Calculated properties

compound	space group	system	method	result
GaZrSbSe5	C2/m	without spin polarization	r2SCAN+rVV10	computed smallest valence-to-conduction band separation at the same k-point 0.76 eV
VO(AsO4)	Pnma	-	DD-r2SCANH with spin-orbit coupling	minimum direct energy gap less the fundamental gap with the dielectric-dependent hybrid DD-r²SCANH 0.00 eV